DFT results

- Sr₂NiTeO₆ (I4/m): DFT-r2SCAN (remark: not the ground state) highest spin moment of any atom 1.696 μB
- Sr3RhN3 (P63/m): PBEsol+DMFT largest persistent d-electron local moment in the paramagnet 0.050 μB, largest instantaneous d-shell magnetic moment 1.195 μB
- Ca₇CuPt₂O₁₂ (C2), H(O) (site 3 of 6), 1 in 24: DSH theoretical energy gap between occupied and unoccupied states 4.051 eV, M_tot per cell 1 μB, highest spin moment of any atom 0.856 μB
- Ir₂NiGa (Fm-3m): SCAN+rVV10 DOS near E_F (about ±0.4 eV) 0.673 states/eV per atom, spin polarization around the Fermi energy -50.67 %, highest spin moment of any atom 1.107 μB
- K₄Au₇Ge₂ (R-3m): N12 DOS near E_F (about ±0.4 eV) 0.246 states/eV per atom
- Zr₂TiSe₆, Se(Ti)⁰ in a sheet, 36-atom cell, from the pure elements: MACE-MPA-0 (machine-learned potential) defect formation enthalpy ΔH_f 4.39 eV
- BaSrRu₂Te₂O₁₂ (C2): DFT-HSE06 theoretical bandgap energy 2.00 eV
- Ba₂OHI (C2/m), (100) slab, 18.2 Å film: DFT-PBEsol VBM depth below vacuum 4.48 eV
- BaSO4 (Pnma), (100) surface, 8.8 Å film: HSE12+SOC theoretical bandgap energy 6.69 eV
- TlCdInBr6 (P312), (11-20) surface, 14.0 Å film: DFT (LDA) VBM depth below vacuum 7.09 eV
- LaZnSn (P6₃/mmc), Zr(La) (site 1 of 2), 1 in 12: DFT-r2SCAN DOS near E_F (about ±0.4 eV) 0.312 states/eV per atom
- TmCo₂Ge₂ (I4/mmm): SOGGA magnetic moment 0.27 μB per atom
- Pb₆SeS₂Br₆ (C2/m): rev-vdW-DF2 directionally averaged hole effective mass (harmonic mean) 0.509 m_e
- MnNi2S6 (C2/m), sheet, 2 layers: rVV10 cleavage energy 0.45 J/m²
- lithium orthotantalate (I-43m): AM05 electron band mass 1.29 m_e
- LaTlSeTe (R3m), (11-20) surface, 8.9 Å film: DFT (LDA) electron affinity χ 3.19 eV
- Ti₈C₅ (R-3m), Sn(Ti) (3-fold site), 1 in 16: DFT-r2SCAN substitution energy E_sub 2.27 eV
- Sc7P3 (P63mc), Nb substituting for Sc (site 1 of 3), 1 in 28: DFT-r2SCAN a-axis lattice constant 8.937 Å, c 5.672 Å, doped-site bond distance d_avg, averaged over the 3 nearest neighbours 2.655 Å, change in average atomic volume -0.891 %
- Fe₃Co₂Pt₃Ni₄ (Pm), Cu(Ni) (next to 4 Fe, 5 Ni and 3 Pt), 1 in 8: MACE-MPA-0 (machine-learned potential) substitution energy E_sub 0.19 eV
- δ-AuSn, Ga(Au), 12.5% Ga: DFT-PBEsol DOS near E_F (about ±0.4 eV) 0.385 states/eV per atom
- Pt3TeS2Se3 (P3m1), neutral Se interstitial, 36-atom cell, from the pure elements: SevenNet-0 (machine-learned potential) (remark: doubtful: it includes the strain energy of another functional's geometry) defect formation enthalpy ΔH_f 2.04 eV
- PtNi₃O₆ (R3), Pt(Ni)⁰ (site 1 of 3), 40-atom cell: DFT-r2SCAN M_tot per cell 0.000 μB, highest spin moment of any atom 1.605 μB
- Ti3Fe2Pd (P4/mmm), (110) surface, 6.1 Å film: DFT-r2SCAN DOS near E_F (about ±0.2 eV) 0.861 states/eV per atom
- Ta₂PtPd₄ (C2/m): PBEsol+SOC DOS near E_F (about ±0.2 eV) 0.537 states/eV per atom
- Cs2MgCl4 (I4/mmm): MACE-MPA-0+D3(BJ) (machine-learned potential) enthalpy of formation -2.20 eV atom⁻¹
- Ga₇AlAs₂Sb₆ (Pm), V(Ga)⁰ (site 7 of 7), 32-atom cell, from the pure elements: DFT-HSE06 (remark: doubtful: it includes the strain energy of another functional's geometry) defect formation enthalpy ΔH_f 2.93 eV
- monoclinic CaGe₂O₅, Cu(Ca), 1 in 4: DFT-r2SCAN M_tot per cell 0.999 μB, highest spin moment of any atom 0.691 μB
- NbSe₂IBr (P-1), Cl(I), 1 in 6: MACE-MPA-0 (machine-learned potential) (remark: doubtful: it includes the strain energy of another functional's geometry) substitution energy E_sub -0.77 eV
- HfVS2Se2, sheet: DFT-PBEsol DOS near E_F (about ±0.4 eV) 0.490 states/eV per atom, spin polarization around the Fermi energy 59.27 %, highest spin moment of any atom 0.990 μB
- FeSi2 (Fm-3m), (110) surface, 5.7 Å film: r2SCAN+rVV10 (remark: doubtful: it includes the strain energy of another functional's geometry) surface energy 1.90 J/m²
- Pd₅AuAg₂ (Pbam), V(Ag)⁰, 32-atom cell, from the pure elements: DFT-r2SCAN defect formation enthalpy ΔH_f 1.52 eV
- AgCu₅ (Amm2): PET-OMAD-S (machine-learned potential) mean atomic volume 12.3 Å³/atom